[r2SCAN meta-GGA] orthorhombic CrMo2B2 in Immm, orthorhombic: magnetic moment per atom = 0.0 Bohr magnetons per atom